When BaIn11Ga [C2/m] is calculated with DFT (r2SCAN), the shortest In–Ga distance is 2.97 Å, the d_NN(In–In) is 3.05 Å and the shortest Ba–In distance is 3.79 Å.